Simulation summary

Crystal	Space group	Case	Method	Remark	Result
SrCdGe2As4	#1	-	LDA	-	computed E_gap 0.15 eV
ordered ZrSe0.5S0.5	#164	-	r2SCAN+rVV10	-	formation energy -1.68 eV per atom
TiIr2Ga	#139	-3% uniaxial strain along [001]	vdW-DF-cx	-	electronic density of states near the Fermi level (within about 0.2 eV) 0.253 states/eV per atom; average v_F 6.743 10⁵ m/s
NaMg2AlSeS3	#8	+2% biaxial strain in the (010) plane	GGA-PBEsol	-	energy difference ΔE with respect to the unstrained lattice 2.508 meV/atom; half-trace of the in-plane stress tensor (compression negative) 0.963 GPa
RbBrCl2	#166	+1% biaxial strain in the (0001) plane	rSCAN	-	CBM effective mass 1.07 m₀
Y5Ti3N8	#139	C2/m order with 58% unlike pairs	HSE	doubtful: it includes the strain energy of another functional's geometry	total-energy difference E − E(ordered R-3m) 82.55 meV/atom
CdI3	C2	-	r²SCAN	-	hole effective mass (harmonic mean over directions) 1.482 m₀; median optical transition energy 5.332 eV
Mg3S2Se	Imm2	-	LDA	-	total-energy difference E − E(ordered Cc) 0.285 meV/atom
TaW2Mo3Co7	R3m	-	PET-OMat-S (machine-learned potential)	-	average volume per atom 12.9 Å³ per atom
Y4CoRh5Sn4	#6	on the lattice of Sc4CoRh5Sn4	HSE	doubtful: the average over energy may be far from the value at the Fermi level itself, and can even change the other way	electronic density of states near the Fermi level (within about 0.4 eV) 0.413 states/eV per atom
MnCo3Pd	#44	-2.4% biaxial strain in the (010) plane	HSE	-	electronic density of states near the Fermi level (within about 0.2 eV) 0.343 states/eV per atom; spin polarization around the Fermi energy -34.42 %; largest atomic spin magnetic moment 3.724 μ_B
UCuC2	#129	-	HSE	-	computed E_gap 0.00 eV